Ge substituting for Al in AlTaC2 (P3m1) (1 in 9) was studied in r2SCAN, where its lattice constant a equals 3.572 Å, its lattice constant c equals 4.465 Å, its mean distance from the doped site to its 5 nearest neighbours equals 2.123 Å and its change in volume per atom equals -0.332 %.
A (110)-oriented slab of lanthanum monoxide (LaO) (around 10 Å in thickness) was studied in PBEsol, where its lattice constant a equals 7.400 Å, its lattice constant b equals 10.46 Å, its mean distance to the nearest neighbour equals 2.256 Å and its height between the outermost atoms equals 8.863 Å.